surface step HCOOH* + O* → HCOO* + OH* on an Mo(110) slab carrying 10.7 preadsorbed O atoms per nm², lateral cell area: 1.12 nm²
functional: r2SCAN+rVV10//rev-vdW-DF2
remark: not checked against measurements; the layer rearranges into a lower form than its reference; the layer has a lower arrangement that the search missed
reaction energy with each species adsorbed separately: -0.64 eV